Computed values

Compound & Space group & Method & Remark & Result \\
\hline
RbAuSe$_2$O$_8$ & P-1, No. 2 & DFT-r2SCAN & - & calculated least direct gap 2.49 eV; calculated band gap with spin-orbit coupling 2.39 eV \\
Ca6Ni2Sn & Immm & DFT-r2SCAN & - & reflectance (450 nm) 53 %; reflectance (550 nm) 48 %; reflectance (633 nm) 49 %; reflectance (650 nm) 50 % \\
TaTiRa$_2$O$_6$ & I4/mmm, No. 139 & r2SCAN+U & - & sizes of spin moments (with spin-orbit coupling, Ti) 0.69 μB \\
Ta3Nb4W2 & C2/m & DFT-r2SCAN & metallic, and in good metals electrons carry most of the heat & bulk over shear modulus 4.02; longitudinal sound speed 4.53 km/s; transverse sound speed 1.96 km/s; mean sound speed 2.21 km/s; Debye temperature 254 K; minimum lattice thermal conductivity 0.70 W/(m K) \\
Mn2Rh2O7 & Fd-3m & r2SCAN+U & metallic, and in good metals electrons carry most of the heat & bulk over shear modulus 2.19; longitudinal sound speed 6.62 km/s; transverse sound speed 3.52 km/s; mean sound speed 3.94 km/s; Debye temperature 534 K; minimum lattice thermal conductivity 1.6 W/(m K) \\
Sr2RhGa & R3m & r2SCAN+rVV10 & - & resistivity times mean free path along worst axis 24.4 ×10⁻¹⁶ Ω m² \\
SnCo$_2$La$_2$C & Immm, No. 71 & DFT-r2SCAN & - & plasma frequency 2.20 eV; rms Fermi velocity 2.09 ×10⁵ m/s; resistivity times mean free path 24.6 ×10⁻¹⁶ Ω m²; lowest plasma frequency 1.79 eV; highest plasma frequency 2.83 eV; resistivity times mean free path along best axis 18.2 ×10⁻¹⁶ Ω m² \\
SrPdAgGe2 & I-4m2 & DFT-r2SCAN & - & width of hyperbolic range 0.00 eV; mean interband ε2 from 800 to 2500 nm 16 \\